Simulation summary

Within RPBE on r²SCAN geometries, one impact of a neutral 35 eV Ar atom on Br-terminated Si(100)-(2×1) (one Br per dimer atom) (impinging along the normal 0.1 Å from the top atom (Br), path 0.10 Å from Br raised 2.1 Å above the top and 0.70 Å from Si at the top, 0 K substrate) (remark: not checked against measurements; one trajectory, not a mean) is found to have a lasting change in total energy on going from the undisturbed target and free incident particle to the relaxed target plus any departed particles at rest of 1.81 eV.